With r2SCAN with HSE06 band edges, we obtain for a Vac_Lu center in monoclinic Lu2Ti4O11 (C2/c, monoclinic) (remark: further charges may be stable) a zero phonon line (electron capture at charge +1) of 3.16 eV, a relaxation energy (electron capture at charge +1) of 1.80 eV, a mean phonon energy (electron capture at charge +1) of 77 meV, a classical barrier to nonradiative capture (electron capture at charge +1) of 0.26 eV, an emission peak if radiative (electron capture at charge +1) of 1.36 eV and an emission width at 300 K (electron capture at charge +1) of 0.92 eV.
With r2SCAN with HSE06 band edges, we obtain for a Mg_i center in modified spinel Mg2SiO4 (remark: further charges may be stable) a zero phonon line (hole capture at charge 0) of 5.07 eV, a relaxation energy (hole capture at charge 0) of 2.27 eV, a mean phonon energy (hole capture at charge 0) of 76 meV, a lower bound on the Huang Rhys factor (hole capture at charge 0) of 29.8, a classical barrier to nonradiative capture (hole capture at charge 0) of 0.87 eV and an emission peak if radiative (hole capture at charge 0) of 2.80 eV.